DFT results

With DFT (r2SCAN), we obtain for hexagonal Mg5Ca [P6/mmm, hexagonal] a bare intraband plasma frequency ħω_p of 5.20 eV, a minimum unscreened ħω_p over polarizations of 5.02 eV, a lowest plasmon energy of 10.13 eV, a plasmonic FOM (−Re ε/Im ε) at 633 nm of 1.3, a percentage of solar radiation absorbed by an opaque slab of 22 % and a visible transmittance T_vis at a film thickness of 10 nm of 27 %.
Calculations on rhombohedral Al2ZnPt4La [R-3m, rhombohedral] with DFT (r2SCAN) yield a bare intraband plasma frequency ħω_p of 4.99 eV, a minimum unscreened ħω_p over polarizations of 3.39 eV, a lowest plasmon energy of 15.19 eV, a plasmonic FOM (−Re ε/Im ε) at 633 nm of 0.56, a percentage of solar radiation absorbed by an opaque slab of 35 % and a visible transmittance T_vis at a film thickness of 10 nm of 26 %.
With DFT (r2SCAN), we obtain for MoNi2Pd5 [Pbam] a bare intraband plasma frequency ħω_p of 3.34 eV, a minimum unscreened ħω_p over polarizations of 2.56 eV, a lowest plasmon energy of 8.34 eV, a plasmonic FOM (−Re ε/Im ε) at 633 nm of 0.55, a percentage of solar radiation absorbed by an opaque slab of 27 % and a visible transmittance T_vis at a film thickness of 10 nm of 12 %.
Calculations on monoclinic Y6Si2AsS3 [C2/m, monoclinic] with DFT (r2SCAN) yield a bare intraband plasma frequency ħω_p of 3.32 eV, a minimum unscreened ħω_p over polarizations of 3.21 eV, a lowest plasmon energy of 16.52 eV, a percentage of solar radiation absorbed by an opaque slab of 63 %, a visible transmittance T_vis at a film thickness of 10 nm of 45 % and a spectral extent of optical hyperbolicity of 0.00 eV.
Calculations on tetragonal Al2IrMgBa [P4/mmm, tetragonal] with DFT (r2SCAN) yield a bare intraband plasma frequency ħω_p of 2.60 eV, a minimum unscreened ħω_p over polarizations of 2.46 eV, a lowest plasmon energy of 11.80 eV, a percentage of solar radiation absorbed by an opaque slab of 59 %, a visible transmittance T_vis at a film thickness of 10 nm of 27 % and a spectral extent of optical hyperbolicity of 0.00 eV.
Calculations on Fe2MoAl [Fm-3m] with DFT (r2SCAN) yield a bare intraband plasma frequency ħω_p of 4.27 eV, a lowest plasmon energy of 20.94 eV, a percentage of solar radiation absorbed by an opaque slab of 41 %, a visible transmittance T_vis at a film thickness of 10 nm of 18 % and an average interband ε₂ between 800 and 2500 nm of 33.
With DFT (r2SCAN), we obtain for tetragonal TlHg6Na [P4/mmm, tetragonal] a bare intraband plasma frequency ħω_p of 4.96 eV, a minimum unscreened ħω_p over polarizations of 4.84 eV, a lowest plasmon energy of 7.50 eV, a percentage of solar radiation absorbed by an opaque slab of 35 %, a visible transmittance T_vis at a film thickness of 10 nm of 25 % and a spectral extent of optical hyperbolicity of 0.00 eV.
With DFT (r2SCAN), we obtain for tetragonal AuMg4 [I4/m, tetragonal] a bare intraband plasma frequency ħω_p of 6.64 eV, a lowest plasmon energy of 10.93 eV, a plasmonic FOM (−Re ε/Im ε) at 633 nm of 1.4, a percentage of solar radiation absorbed by an opaque slab of 17 %, a visible transmittance T_vis at a film thickness of 10 nm of 19 % and a spectral extent of optical hyperbolicity of 0.00 eV.
With DFT (r2SCAN), we obtain for orthorhombic ZnHf2N [Cmcm, orthorhombic] a bare intraband plasma frequency ħω_p of 3.52 eV, a minimum unscreened ħω_p over polarizations of 2.76 eV, a lowest plasmon energy of 16.09 eV, a percentage of solar radiation absorbed by an opaque slab of 45 %, a visible transmittance T_vis at a film thickness of 10 nm of 22 % and a spectral extent of optical hyperbolicity of 0.00 eV.
Calculations on orthorhombic RuNb5Ta2 [Pbam, orthorhombic] with DFT (r2SCAN) yield a bare intraband plasma frequency ħω_p of 6.42 eV, a minimum unscreened ħω_p over polarizations of 5.24 eV, a lowest plasmon energy of 11.00 eV, a plasmonic FOM (−Re ε/Im ε) at 633 nm of 0.17, a percentage of solar radiation absorbed by an opaque slab of 32 % and a visible transmittance T_vis at a film thickness of 10 nm of 18 %.
Calculations on tetragonal InPt3 [I4/mmm, tetragonal] with DFT (r2SCAN) yield a bare intraband plasma frequency ħω_p of 2.89 eV, a lowest plasmon energy of 22.29 eV, a plasmonic FOM (−Re ε/Im ε) at 633 nm of 0.27, a percentage of solar radiation absorbed by an opaque slab of 37 %, a visible transmittance T_vis at a film thickness of 10 nm of 18 % and a spectral extent of optical hyperbolicity of 0.00 eV.
Calculations on orthorhombic Y3TeO7 [Cmcm, orthorhombic] with DFT (r2SCAN) yield a bare intraband plasma frequency ħω_p of 1.38 eV, a minimum unscreened ħω_p over polarizations of 0.54 eV, a lowest plasmon energy of 1.05 eV, an onset of interband transitions of 2.93 eV, a transparency window width above the plasmon energy of 1.87 eV and a percentage of solar radiation absorbed by an opaque slab of 84 %.